gas-phase dissociative ionization e⁻ + InMe(NHMe) → InMe⁺ + NHMe + 2 e⁻ / PBE0-D3(BJ)//ωB97X-D3(BJ) (remark: not checked against measurements) / thermochemical threshold energy at 0 K 8.57 eV
reaction AlH2(Cp)* → AlH(Cp)* + H* on Al-terminated γ-TiAl(110) / optB88-vdW//rev-vdW-DF2 (remark: the same calculation in rev-vdW-DF2 missed its lab check; a bond is so stretched that an adsorbate may be little more than its pieces; the saddle has no imaginary mode on a rigid slab; the path may not begin at the reactant's pose) / activation barrier from the adsorbed reactant 0.24 eV
GeSi3 (P-4m2), interstitial P atom, an ordered alloy / G0W0 from r2SCAN + r2SCAN relaxation energies (remark: a lower state may be missing; a charge may not be stable; not converged with the cell's size; not checked against measurements) / transition level above valence band (+1/0) 0.45 eV / transition level above valence band (0/-1) 0.63 eV
anatase TiO2:Lu,H (1 Lu replacing Ti, 1 interstitial H, 8-formula-unit cell), lowest arrangement found, stress-free, space group Cm, the ideal anatase cell's axes a ≤ b / PBEsol on r2SCAN+rVV10 geometries (remark: not checked against measurements) / mean Born effective charge of O along a -2.91 e / mean Born effective charge of O along b -3.07 e / mean Born effective charge of O along c -2.68 e / mean Born effective charge of H along a 0.36 e / mean Born effective charge of H along b 0.76 e / mean Born effective charge of H along c 0.39 e
amorphous multicomponent oxide with In, Ga and Zn cations in a mole ratio of 10:1:1, In atom (bonded to 5 O and 1 H; to 5 O without the defect; 1.97 Å from the defect) at interstitial H (charge -1; as H on metal; nearest metals Zn at 1.8 Å, In at 2.0 Å, In at 2.1 Å, Zn at 3.2 Å and In at 3.3 Å) / r²SCAN (remark: not checked against measurements; a learned potential made the glass; usually not the lowest form at this charge; without the cell's charged background, about 0.2 eV higher per unit of positive charge; with the core hole its sign may differ) / initial-state In 1s binding-energy shift (relative to its element's mean in the defect-free film) -0.17 eV / initial-state In 1s binding-energy shift (relative to the same atom without the defect) 0.01 eV
C vacancy with N in place of Si beside it near the interface of SiO2 on the polar faces of 4H-SiC, 3.8 Å into the 4H-SiC from interface 1, the Si face, (0001), of 4H-SiC against SiO2 / HISS (remark: one site in one model; the defect moves or rebonds away from this site; includes a wider rearrangement of the stack; a broken-symmetry spin state; not checked against measurements) / passivation reaction energy (negative if exothermic) exchanging atoms with N2 molecules and Si (Fermi level at mid-gap of 4H-SiC) -0.24 eV
Ni(EtCp)2 adsorbed on Al/Ni-terminated NiAl(110) / rev-vdW-DF2 (remark: this method missed its lab check on binding energies) / harmonic free energy of adsorption at 10 Pa (200 °C) 0.45 eV / harmonic free energy of adsorption at 10 Pa (300 °C) 0.75 eV / harmonic free energy of adsorption at 10 Pa (400 °C) 1.05 eV
Mo on Al's site in a stack of amorphous Al2O3 between Mo(110) electrodes with 6.2 more O per nm², 9.5 Å from the electrode's outer plane at interface 2, in the amorphous Al2O3, at a site bonded to 4 O, 8.9×10¹³ per cm² / HSE06 (remark: one site in one model; includes a wider rearrangement of the stack; a hybrid's energy for a metal is a doubtful reference; not checked against measurements) / formation energy at the electrode's Fermi level (against bcc Mo and fcc Al) 5.19 eV
InGaZnO4 in a low-density amorphous state at 5.53 g/cm³, Zn atom (bonded to 4 O; 2.44 Å from the defect) at interstitial H (charge +1; as a hydroxyl; nearest metals Zn at 2.4 Å, Zn at 2.5 Å, Zn at 2.7 Å, In at 3.1 Å and Ga at 3.4 Å) / r²SCAN (remark: such values missed their lab check; a learned potential made the glass; includes a lasting rearrangement of the glass) / quadrupole coupling C_Q of ⁶⁷Zn -42.4 MHz / field-gradient asymmetry η 0.59
S absorbed interstitially just under the Si-terminated (112) surface of MoSi2 (tetragonal), 1.2 S atoms/nm², most stable site up to 2.15 Å deep / rev-vdW-DF2 (remark: metastable, as a structure with a displaced host atom lies over 1 eV lower) / largest displacement of a host atom 1.07 Å / strain energy of the host lattice 4.51 eV
Rh (Fm-3m), bound pair of Rh vacancies / RPBE (remark: the same calculation in r2SCAN missed its lab check on diffusion in compounds, but not in pure metals) / formation energy 3.32 eV
benzaldehyde adsorbed on amorphous Al2O3 with 7.2 OH per nm², coverage 0.90 per nm², intact / rev-vdW-DF2//r2SCAN+rVV10 (remark: not checked against measurements; one small patch, and a learned potential made the glass; the surface is metastable, as it has a lower form) / adsorption energy (negative if bound) -1.08 eV